Calculated properties

formula	space group	functional	number of electrons in occupied 3d states per Co atom	barycentre of the filled part of the Co 3d band referenced to the Fermi energy [eV]	number of electrons in occupied 3d states per Ni atom	barycentre of the filled part of the Ni 3d band referenced to the Fermi energy [eV]	number of electrons in occupied 5d states per Pt atom	barycentre of the filled part of the Pt 5d band referenced to the Fermi energy [eV]
Co₄Ni₃Pt	Pmma, no. 51	r²SCAN	7.7	-3.03	8.8	-2.36	9.0	-4.35